DFT results

AcGaO (P21/m) / r2SCAN meta-GGA / formation energy -2.24 eV per atom
SrHg(SCN)4 (I222) / r2SCAN meta-GGA / magnetic moment per atom 0.00 Bohr magnetons per atom
Hg₃AsF₆ (Immm, orthorhombic) / rev-vdW-DF2 / mass per unit volume 5.24 g/cm3 / energy above the lowest-energy combination of other phases 36 meV/atom / density of states at the Fermi energy 0.05 per eV per atom
Bi₄Si₃O₁₂ (I4̄3d, cubic) / r2SCAN meta-GGA / ε(0) 15.5 [expt.: static permittivity 13.7 (eulytite, single crystal, 298 K)]
RbBiTi2O6 (Imm2) / LDA, of the electrons alone / refr. index 2.508 / Δn 0.292
cubic K₂PdBr₆ / r2SCAN with spin-orbit coupling / valence-band-edge valley splitting calculated with r²SCAN 0.000 meV
KBaInBr₄ (Cc, monoclinic) / r2SCAN+rVV10 / highest value of the Brillouin figure n⁷p²/(ρv) 653.9 10⁻⁹ m² s/kg / dn_avg/dP 41.19 10⁻³ per GPa / stress-optical constant C_max 31.8 per TPa / maximum M_2 (longitudinal acoustic mode) 63.19 10⁻¹⁵ s³/kg
KCu2Sb4 (Fddd) / r2SCAN+rVV10 / magnetic moment per atom 0.00 Bohr magnetons per atom